The aluminum–gold anti-site defect pair in monoclinic AuAl [P21/m] (charge: 0) was studied in DFT-r2SCAN, where its ΔE for site exchange of a nearby atom pair equals 1.37 eV.
The aluminum–hafnium anti-site defect pair in trigonal HfAl4C4 [P-3m1] (charge: 0) was studied in DFT-r2SCAN, where its ΔE for site exchange of a nearby atom pair equals 2.83 eV.
The iron–silicon anti-site defect pair in orthorhombic ScFeSi [Pnma] (charge: 0) was studied in DFT-r2SCAN, where its ΔE for site exchange of a nearby atom pair equals 2.07 eV.
Within r2SCAN+rVV10, the sulfur–titanium anti-site defect pair in monoclinic titanium trisulfide (TiS3) [P21/m] (charge: 0) (remark: ends as another defect, in which an exchanged atom lies far from the site that it was given) is found to have a ΔE for site exchange of a nearby atom pair of 4.62 eV.
The nitrogen–sulfur anti-site defect pair in triclinic C12H8CdN8S2 [P-1] (charge: 0) was studied in r2SCAN+rVV10 (remark: ends as another defect, in which an exchanged atom lies far from the site that it was given), where its ΔE for site exchange of a nearby atom pair equals 0.48 eV.
Within DFT-r2SCAN, the barium–tungsten anti-site defect pair in rhombohedral Ba3W2O9 [R-3c] (charge: 0) (remark: ends as another defect, in which an exchanged atom lies far from the site that it was given) is found to have a ΔE for site exchange of a nearby atom pair of 7.25 eV.
Within DFT-r2SCAN, the iridium–antimony anti-site defect pair in NiAs-type IrSb (charge: 0) is found to have a ΔE for site exchange of a nearby atom pair of 3.29 eV.
Within r2SCAN+rVV10, the chlorine–iodine anti-site defect pair in orthorhombic ordered CsI0.25Cl0.75 [Cmmm] (charge: 0) is found to have a ΔE for site exchange of a nearby atom pair of -0.09 eV.
Fe and Mn on each other's sites in MnFe2Ge3 [Cmmm] (charge: 0) was studied in DFT-r2SCAN, where its ΔE for site exchange of a nearby atom pair equals 0.01 eV.
Within DFT-r2SCAN, the gallium–platinum anti-site defect pair in orthorhombic CaPtGa2 [Cmcm] (charge: 0) is found to have a ΔE for site exchange of a nearby atom pair of 1.14 eV.
Within DFT-r2SCAN, the gallium–germanium anti-site defect pair in hexagonal SrGaGe [P63/mmc] (charge: 0) is found to have a ΔE for site exchange of a nearby atom pair of 0.22 eV.
Within DFT-r2SCAN, Pt and Sb on each other's sites in pyrite-type PtSb2 [Pa-3] (charge: 0) is found to have a ΔE for site exchange of a nearby atom pair of 3.79 eV.
Within DFT-r2SCAN, the aluminum–bismuth anti-site defect pair in mullite-type Bi2Al4O9 (charge: 0) is found to have a ΔE for site exchange of a nearby atom pair of 3.06 eV.
The calcium–ruthenium anti-site defect pair in trigonal Ba3CaRu2O9 [P-3m1] (charge: 0) was studied in DFT-r2SCAN, where its ΔE for site exchange of a nearby atom pair equals 3.43 eV.
Within DFT-r2SCAN, the gold–titanium anti-site defect pair in B19 TiAu martensite (charge: 0) is found to have a ΔE for site exchange of a nearby atom pair of 1.55 eV.
Within DFT-r2SCAN, the nickel–silicon anti-site defect pair in δ-dinickel silicide (charge: 0) is found to have a ΔE for site exchange of a nearby atom pair of 2.48 eV.
Al and Si on each other's sites in CuAl2Si2O7F2 [Pnma] (charge: 0) was studied in DFT-r2SCAN, where its ΔE for site exchange of a nearby atom pair equals 1.74 eV.
Within DFT-r2SCAN, the calcium–palladium anti-site defect pair in rhombohedral CaPdF6 [R-3] (charge: 0) is found to have a ΔE for site exchange of a nearby atom pair of 4.08 eV.
The molybdenum–tungsten anti-site defect pair in rhombohedral ordered W0.25Mo0.75 [R-3m] (charge: 0) was studied in DFT-r2SCAN, where its ΔE for site exchange of a nearby atom pair equals -0.01 eV.
The carbon–oxygen anti-site defect pair in spherocobaltite (cobalt carbonate) (charge: 0) was studied in r2SCAN+U (remark: ends as another defect, in which an exchanged atom lies far from the site that it was given), where its ΔE for site exchange of a nearby atom pair equals 11.13 eV.
The niobium–zinc anti-site defect pair in rhombohedral Nb6Zn7 [R-3m] (charge: 0) was studied in DFT-r2SCAN, where its ΔE for site exchange of a nearby atom pair equals 1.43 eV.
The cobalt–sulfur anti-site defect pair in pyrite cobalt disulfide (charge: 0) was studied in DFT-r2SCAN, where its ΔE for site exchange of a nearby atom pair equals 6.75 eV.
Within DFT-r2SCAN, the bismuth–platinum anti-site defect pair in cubic BiPtSe [P213] (charge: 0) (remark: ends as another defect, in which an exchanged atom lies far from the site that it was given) is found to have a ΔE for site exchange of a nearby atom pair of 3.27 eV.
The gold–palladium anti-site defect pair in monoclinic PdAu2F8 [P21/c] (charge: 0) was studied in DFT-r2SCAN, where its ΔE for site exchange of a nearby atom pair equals 1.28 eV.